Computed values

## RhIrTaO6 (space group P42nm)
DFT-r2SCAN results
Fermi-level spin polarization: 40 %

## cubic Al6Am4PoO12 (space group I-43m)
DFT-r2SCAN results
Fermi-level spin polarization: 100 %